| formula | case | theory | remark | reaction energy of the ligand's uptake [eV] |
|---|---|---|---|---|
| CuBr(110) surface | reaction Cu(CO)* + CO(g) → Cu(CO)2* at a top Cu atom (originally bonded to 3 Br), cell area 1.78 nm² | HSE06-D3(BJ)//r²SCAN+rVV10 | not checked against measurements; a state may be metastable; the whole slab distorted, so it may not be the real surface | 0.05 |
| unmodified α-Fe₂O₃(011̄2) surface | reaction Fe(HCOO)* + HCOOH(g) → Fe(HCOO)2* + H* (on O) at a top Fe atom (originally bonded to 5 O), cell area 1.35 nm² | r²SCAN+rVV10 | not checked against measurements; a state may be metastable | -1.61 |
| CuCl(110) | reaction Cu* + NH3(g) → Cu(NH3)* at a top Cu atom (originally bonded to 3 Cl), 1.60 nm² cell | ωB97M-V//r²SCAN+rVV10 | not checked against measurements; the whole slab distorted, so it may not be the real surface | -0.84 |
| bare monoclinic HfO2(-111) | reaction Hf(dmae)2* + Hdmae(g) → Hf(dmae)3* + H* (on O) (dmae = 2-dimethylaminoethoxide) at a top Hf atom (originally bonded to 6 O), 1.31 nm² cell | rev-vdW-DF2//r²SCAN+rVV10 | not checked against measurements; a state may be metastable; crowded by its periodic images | -0.81 |
| clean bixbyite Y₂O₃(111) | reaction YCl3(py)* + pyridine(g) → YCl3(py)2* (py = pyridine) at a top Y atom (originally bonded to 5 O), cell area 1.94 nm² | r²SCAN+rVV10 | not checked against measurements; a state may be metastable | -0.61 |
| β-ZrF4(100) | reaction Zr* + en(g) → Zr(en)* (en = ethylenediamine) at a top Zr atom (originally bonded to 6 F), 1.54 nm² cell | HSE06-D3(BJ)//r²SCAN+rVV10 | not checked against measurements | -2.63 |
| LaCl₃(101̄0) surface | reaction La(tfac)* + Cl* + Htfac(g) → La(tfac)2* + HCl(g) (tfac = trifluoroacetylacetonate) at a top La atom (originally bonded to 8 Cl), cell area 1.96 nm² | r²SCAN+rVV10 | not checked against measurements | -0.26 |
| non-crystalline HfOF₂ | reaction HfI3* + F* + SiI4(g) → HfI4* + SiFI3(g) at a top Hf atom (originally bonded to 6 F), cell area 1.39 nm² | r²SCAN+rVV10 | not checked against measurements; a state may be metastable; one site of one small amorphous model | 0.21 |
| (011̄2) FeF₃ at the fivefold site | reaction Fe* + F* + Sn(acac)2(g) → Fe(acac)* + SnF(acac)(g) at a top Fe atom (originally bonded to 5 F), cell area 1.33 nm² | r²SCAN+rVV10 | not checked against measurements | -1.29 |
| (011̄2) GaF₃ at the fivefold site | reaction Ga* + F* + CF3COOH(g) → Ga(CF3COO)* + HF(g) at a top Ga atom (originally bonded to 5 F), cell area 2.01 nm² | r²SCAN+rVV10 | not checked against measurements | -1.07 |
| (100) crystal plane of beta-phase ZrF₄, as a surface | reaction Zr(N2H4)* + N2H4(g) → Zr(N2H4)2* at a top Zr atom (originally bonded to 6 F), cell area 1.54 nm² | ωB97M-V//r²SCAN+rVV10 | not checked against measurements; a state may be metastable | -1.09 |
| NiF₂(110) surface | reaction Ni(OCH3)* + F* + Si(CH3)3(OCH3)(g) → Ni(OCH3)2* + SiF(CH3)3(g) at a top Ni atom (originally bonded to 5 F), cell area 1.20 nm² | HSE06-D3(BJ)//r²SCAN+rVV10 | not checked against measurements | -0.29 |
| β-PbF2(111) | reaction Pb(py)* + pyridine(g) → Pb(py)2* (py = pyridine) at a top Pb atom (originally bonded to 7 F), 1.35 nm² cell | RPBE//r²SCAN+rVV10 | not checked against measurements; a state may be metastable; crowded by its periodic images | 1.34 |
| ZnF₂(110) surface | reaction Zn* + PEt3(g) → Zn(PEt3)* at a top Zn atom (originally bonded to 5 F), cell area 1.65 nm² | RPBE//r²SCAN+rVV10 | not checked against measurements | -0.35 |
| bare rutile TiO2(110) | reaction Ti(acnac)* + Hacnac(g) → Ti(acnac)2* + H* (on O) (acnac = 4-iminopent-2-en-2-olate) at a top Ti atom (originally bonded to 5 O), 1.15 nm² cell | ωB97M-V//r²SCAN+rVV10 | not checked against measurements; a state may be metastable; crowded by its periodic images; sensitive to the slab's thickness | -0.50 |
| bare β-Ga2O3(010) | reaction Ga(SCH3)2* + CH3SH(g) → Ga(SCH3)3* + H* (on O) at a top Ga atom (originally bonded to 3 O), 1.37 nm² cell | ωB97M-V//r²SCAN+rVV10 | not checked against measurements; a state may be metastable; the surface is metastable, as it has a lower form | -1.31 |